Computed values

Task: estimate the HSE06+D3 result for a sheet of Mg2BrI3 in Pm (3 layers) (remark: doubtful).
Answer: electron effective mass 0.40 m₀

Q: What does TASK give for the (110) surface of LiCaCoH6 in F-43m (4.7 Å film)?
A: The IP is 4.7 eV.

Q: What does PET-OMat-S+D3(BJ) (machine-learned potential) give for Cl substituting for I (1-fold site) in TeI4 in P-1 (1 in 24)?
A: The ΔE_sub is -0.5 eV.

Task: estimate the HSE06 hybrid DFT result for Pd3In2Sb in Cmcm.
Answer: average DOS within approximately ±0.4 eV of the Fermi level 0.369 states/eV per atom